First-principles data

GGA-PBE gives the neutral As vacancy (site 3 of 3) in Al₅PAs₃Sb (space group Cm, monoclinic) (periodic cell with 30 atoms) a mean outward NN displacement Δr around the defect of -0.328 Å and a maximum host-atom displacement of 0.588 Å.
GGA-PBEsol gives a neutral Ta vacancy (site 1 of 2) in Ta2W2MoN5 (space group P3m1) (40-atom cell) a mean outward NN displacement Δr around the defect of 0.054 Å and a maximum host-atom displacement of 0.100 Å.
PBE+D3(BJ) gives a neutral Ga antisite on the In site in Ga₃InSe₂S₂ (space group P3m1, trigonal) (periodic cell with 32 atoms) a mean outward NN displacement Δr around the defect of -0.135 Å and a maximum host-atom displacement of 0.160 Å.
GGA-PBEsol predicts that the neutral Si vacancy in hexagonal tungsten silicide (space group P6₂22, hexagonal) (periodic cell with 27 atoms) has a mean outward NN displacement Δr around the defect of -0.043 Å and a maximum host-atom displacement of 0.192 Å.
GGA-PBEsol predicts that the neutral Nb vacancy (site 5 of 5) in Nb₅TaC₂N₄ (space group P1, triclinic) (periodic cell with 24 atoms) has a mean outward NN displacement Δr around the defect of 0.069 Å and a maximum host-atom displacement of 0.120 Å.
GGA-PBE predicts that the neutral Al vacancy (site 2 of 2) in ordered In₀.₆Al₀.₄P (space group Cm, monoclinic) (periodic cell with 30 atoms) has a mean outward NN displacement Δr around the defect of -0.001 Å and a maximum host-atom displacement of 0.378 Å.
GGA-PBE gives the neutral Si vacancy (site 2 of 2) in ordered Sn₀.₁₂₅Si₀.₃₇₅Ge₀.₅ (space group P4̄m2, tetragonal) (periodic cell with 32 atoms) a mean outward NN displacement Δr around the defect of -0.239 Å and a maximum host-atom displacement of 0.266 Å.
LDA gives a neutral Fe antisite on the Li site (site 1 of 2) in NiFeLi₂O₄ (space group I4̄m2, tetragonal) (periodic cell with 32 atoms) a mean outward NN displacement Δr around the defect of -0.112 Å and a maximum host-atom displacement of 0.178 Å.
GGA-PBE gives a neutral Sb antisite on the Ge site in GeSb₄Te₄ (space group P3̄m1, trigonal) (periodic cell with 36 atoms) a mean outward NN displacement Δr around the defect of 0.076 Å and a maximum host-atom displacement of 0.103 Å.
GGA-PBEsol gives a neutral In antisite on the Al site in AlGa₂InP₄ (space group Cm, monoclinic) (periodic cell with 32 atoms) a mean outward NN displacement Δr around the defect of 0.121 Å and a maximum host-atom displacement of 0.142 Å.
GGA-PBE gives a neutral Sr vacancy in Sr2TiSnO6 (space group C2/m) (30-atom cell) a mean outward NN displacement Δr around the defect of 0.084 Å and a maximum host-atom displacement of 0.247 Å.
GGA-PBE gives a neutral Ag vacancy in beta-AgMgSb (space group P4/nmm) (24-atom cell) a mean outward NN displacement Δr around the defect of 0.006 Å and a maximum host-atom displacement of 0.142 Å.
r²SCAN predicts that the neutral B vacancy (next to 6 B) in boron subphosphide (space group R3̄m, rhombohedral) (periodic cell with 28 atoms) has a mean outward NN displacement Δr around the defect of 0.040 Å and a maximum host-atom displacement of 0.257 Å.
GGA-PBEsol predicts that the neutral P vacancy in GaIn₂PAs₂ (space group P3m1, trigonal) (periodic cell with 24 atoms) has a mean outward NN displacement Δr around the defect of -0.202 Å and a maximum host-atom displacement of 1.028 Å.
GGA-PBEsol gives a neutral Hf-on-Zr antisite in HfZrO4 (space group P21/m) (24-atom cell) a mean outward NN displacement Δr around the defect of -0.011 Å and a maximum host-atom displacement of 0.011 Å.
GGA-PBEsol predicts that a neutral Zr vacancy (site 2 of 2) in Zr3TaC4 (space group R-3m) (32-atom cell) has a mean outward NN displacement Δr around the defect of 0.083 Å and a maximum host-atom displacement of 0.086 Å.
r²SCAN predicts that the neutral Li vacancy in PtLi₂H₄ (space group I4/mmm, tetragonal) (periodic cell with 28 atoms) has a mean outward NN displacement Δr around the defect of 0.106 Å and a maximum host-atom displacement of 0.133 Å.
GGA-PBE predicts that the neutral P vacancy (next to 3 Cd, 4 Li and 1 Zn) in ZnCdLi₂P₂ (space group R3m, rhombohedral) (periodic cell with 24 atoms) has a mean outward NN displacement Δr around the defect of -0.040 Å and a maximum host-atom displacement of 0.240 Å.
r²SCAN gives the neutral N vacancy (site 1 of 6) in AlSc₂Y₃N₆ (space group P3m1, trigonal) (periodic cell with 36 atoms) a mean outward NN displacement Δr around the defect of 0.135 Å and a maximum host-atom displacement of 0.210 Å.
GGA-PBE predicts that a neutral Ge antisite on the Si site in ordered Ge₀.₇₅Si₀.₂₅ (space group P4̄m2, tetragonal) (periodic cell with 32 atoms) has a mean outward NN displacement Δr around the defect of 0.045 Å and a maximum host-atom displacement of 0.045 Å.
GGA-PBE gives a neutral W antisite on the Ti site in Al₆WTi (space group P4/mmm, tetragonal) (periodic cell with 32 atoms) a mean outward NN displacement Δr around the defect of 0.005 Å and a maximum host-atom displacement of 0.044 Å.
GGA-PBEsol predicts that the neutral In vacancy (site 2 of 2) in AlIn₂N₃ (space group Cmc2₁, orthorhombic) (periodic cell with 24 atoms) has a mean outward NN displacement Δr around the defect of 0.187 Å and a maximum host-atom displacement of 0.209 Å.
GGA-PBE gives the neutral Zn vacancy (site 2 of 2) in 4H-zinc(II) sulfide (space group P6₃mc, hexagonal) (periodic cell with 32 atoms) a mean outward NN displacement Δr around the defect of -0.025 Å and a maximum host-atom displacement of 0.070 Å.
GGA-PBEsol gives the neutral Pb vacancy in PbGe (space group F4̄3m, cubic) (periodic cell with 32 atoms) a mean outward NN displacement Δr around the defect of -0.899 Å and a maximum host-atom displacement of 0.899 Å.